First-principles data

the surface reaction CH4* → CH3* + H* on the Ni-terminated δ-Ni2Si(100) surface (axes b < a < c) was studied in RPBE//rev-vdW-DF2, where its energy barrier for the surface reaction from the adsorbed initial state equals 0.91 eV and its transition-state energy relative to the gas-phase reactant equals 1.00 eV.

Within optB88-vdW//rev-vdW-DF2, the reaction CHCHCHCHCCHC* → CHCCHCHCCHC* + H* on Ru(10-11) (remark: the same calculation in rev-vdW-DF2 missed its lab check; close to its periodic image, so may depend on the cell's size) is found to have an energy barrier for the surface reaction from the adsorbed initial state of 0.35 eV.

Within r²SCAN+rVV10//rev-vdW-DF2, the reaction MoO2F2* → MoOF2* + O* on Mo(110) (remark: the same calculation in rev-vdW-DF2 missed its lab check; it probably has a faster way to split) is found to have an energy barrier for the surface reaction from the adsorbed initial state of 0.19 eV and a transition-state energy relative to the gas-phase reactant of -4.35 eV.

Within rev-vdW-DF2, the reaction TaH3Cp2* → TaH3(Cp)* + (Cp)* on Si-terminated TaSi2(10-12) (remark: this method missed its lab check; it probably has a faster way to split; DFT didn't follow the whole path) is found to have an energy barrier for the surface reaction from the adsorbed initial state of 0.88 eV and a transition-state energy relative to the gas-phase reactant of -0.50 eV.

c-[CCH(O)CH2CH2CCHCHCH]* → CCHCHCHCCH2CH2CHO* on Rh(111) was studied in RPBE//rev-vdW-DF2, where its energy barrier for the surface reaction from the adsorbed initial state equals 0.76 eV.

the dissociation of adsorbed SiHCl3 into adsorbed SiCl3 and H on the Ni/Si-terminated NiSi(111) surface was studied in r²SCAN+rVV10//rev-vdW-DF2 (remark: the same calculation in rev-vdW-DF2 missed its lab check), where its energy barrier for the surface reaction from the adsorbed initial state equals 0.28 eV and its transition-state energy relative to the gas-phase reactant equals -0.15 eV.

Within rev-vdW-DF2, TaF3* + NH2* formation from Ta(NH2)F3* on the (10-11) plane of ε-TaN with a terminating N layer (remark: this method missed its lab check) is found to have an energy barrier for the surface reaction from the adsorbed initial state of 0.69 eV.

the reaction Ni(tmeda)Cl2* → Ni(CH3N(CH3)CH2CHN(CH3)CH3)Cl2* + H* on Al/Ni-terminated NiAl(110) (tmeda: tetramethylethylenediamine) was studied in optB88-vdW//rev-vdW-DF2 (remark: the same calculation in rev-vdW-DF2 missed its lab check), where its energy barrier for the surface reaction from the adsorbed initial state equals 2.28 eV and its transition-state energy relative to the gas-phase reactant equals 0.51 eV.